Computed values

According to GGA-PBEsol, monoclinic CsKBi₂O₄ (C2) has a mean atomic volume of 21.9 Å^3/atom.
At the r2SCAN+rVV10 level, rhombohedral Sn₃AsO₄F₃ (R3) shows a mean atomic volume of 17.4 Å^3/atom.